Q: What does r2SCAN with HSE06 band edges give for a Sn3Al electrode on a-HfO2 (remark: a learned potential made the glass; doubtful)?
A: The hole barrier is 4.051 eV.

Task: estimate the HSE result for the cubic Ge(110)/zinc-blende BeTe(110) heterointerface.
Answer: valence offset (film less substrate) 0.94 eV